Compound, Symmetry, System, Method, Result
In2SSe3Zn, P1, electrons, HSE06 with spin–orbit coupling, Seebeck coefficient at 600 K and a carrier concentration of 1e+18 cm⁻³ -359 uV/K; Seebeck coefficient at 600 K and a carrier concentration of 1e+19 cm⁻³ -175 uV/K; Seebeck coefficient at 600 K and a carrier concentration of 1e+20 cm⁻³ -55 uV/K
ordered In0.5Ga0.5F2, C2/c, electrons, r²SCAN with spin–orbit coupling, Seebeck coefficient at 600 K and a carrier concentration of 1e+18 cm⁻³ -506 uV/K; Seebeck coefficient at 600 K and a carrier concentration of 1e+19 cm⁻³ -310 uV/K; Seebeck coefficient at 600 K and a carrier concentration of 1e+20 cm⁻³ -137 uV/K; Seebeck coefficient at 600 K and a carrier concentration of 1e+21 cm⁻³ -84 uV/K